{"formula": "polar orthorhombic (Pca21) HfO2 with Ba on 3.12% of the cation sites and compensating vacancies on 1.56% of the O sites", "case": "clamped to the polar phase's (111) plane at +2% biaxial strain, in its own lowest orientation, one quasi-random Hf31BaO63 cell", "xc": "r2SCAN+rVV10", "average Bader charge per Ba atom [e]": 1.53, "average Bader charge per Hf atom [e]": 2.73, "average Bader charge per O atom [e]": -1.37}
{"formula": "Hf0.5Zr0.5O2 (polar orthorhombic Pca2₁) doped with Ba on 3.12% of the cation sublattice and charge-balanced by vacancies on 1.56% of O sites", "case": "(111) film, in-plane biaxial strain -2%, a single quasi-random Zr16Hf15BaO63 configuration", "xc": "r2SCAN+rVV10", "average Bader charge per Ba atom [e]": 1.52, "average Bader charge per Hf atom [e]": 2.72, "average Bader charge per Zr atom [e]": 2.68, "average Bader charge per O atom [e]": -1.35}